Calculated properties

Compound & System & Functional & Remark & Nuclear quadrupole coupling constant C_Q of ¹⁷O [MHz] \\
\hline
amorphous InGaZnO$_4$ quenched at 3 K/ps & O atom (bonded to 2 In and 1 Ga; 4.00 Å from the defect) at interstitial H (charge -1; as a hydroxyl; nearest metals Ga at 2.4 Å, Ga at 2.4 Å, Zn at 2.5 Å, In at 3.1 Å and In at 3.2 Å) & LAK on r²SCAN geometries & such values missed their lab check; a learned potential made the glass; metals trap two of the electrons, and in HSE06 such forms are almost never as stable as charge +1; includes a lasting rearrangement of the glass & 3.69 \\